Calculated properties

PBEsol+DMFT run on Sr2MnO3 (strontium manganese oxide) (space group Immm), -1% [010] uniaxial strain finished: largest screened d-shell local moment in the paramagnetic phase = 4.523 μB, maximum instantaneous local moment of a d shell = 4.573 μB
DFT (r2SCAN) run on ordered Sr1.5Ca0.5N2H (space group P1) finished: enthalpy of formation = -0.66 eV atom⁻¹
WC run on Mn-In-Sn compound MnInSn (space group I4mm) (remark: doubtful: it includes the strain energy of another functional's geometry) finished: enthalpy of formation = 0.24 eV atom⁻¹
DFT-PBEsol run on Ca-Au-Al compound CaAuAl (space group P-62m) finished: bulk resistivity at room temperature = 19.6 μΩ-cm
DFT-PBEsol run on AlIn2NP2 (space group P3m1) finished: enthalpy of formation = -0.24 eV atom⁻¹
AM05 run on In2Al2N3Sb (space group Pmm2) finished: near-Fermi-level density of states (DOS, window half-width ≈ 0.2 eV) = 0.189 states/eV per atom
DFT (LDA) run on Li2SiSe3 (space group Imm2) finished: hole eff. mass (directional harmonic avg.) = 0.798 mₑ
RS-DDH+SOC run on Zn4PbSe2Te3 (space group R3m), with the lattice vectors of CdZn4Se2Te3 finished: calculated band-gap energy = 1.39 eV
SG4 run on Zr-Ru-Cu-Zn compound ZrRuCuZn (space group Pmmm) finished: enthalpy of formation = -0.21 eV atom⁻¹
DFT-PBEsol run on LiScPd2 (space group P4/mmm) (remark: doubtful: the cell and its end members may not have kept one structure) finished: enthalpy of mixing ΔH_mix from the Pm-3m end members ScPd and LiPd = -83.70 meV per atom
DFT (r2SCAN) run on Mg3Zn4S7 (magnesium zinc sulfide) (space group R3m) finished: minimum optical phonon frequency ω_min at the Γ point (imaginary modes negative) = 37.01 cm⁻¹, lattice thermal conductivity (κ_xx + κ_yy + κ_zz)/3 at 300 K = 15.34 W m-1 K-1, lattice thermal conductivity κ_⊥ (normal to c) at 300 K = 17.41 W m-1 K-1, mean κ_lat of the monoisotopic crystal at T = 300 K = 16.03 W m-1 K-1
HSE06+D3(BJ) run on ordered In0.25Al0.75Te0.25Se0.75 (space group Cm) finished: isotropic shear modulus μ (Hill approximation) = 19.55 GPa, aggregate Young's modulus Y (VRH) = 48.89 GPa, highest phonon frequency at q = 0 for the cell used in the calculation = 444.3 cm⁻¹, ν_VRH = 0.251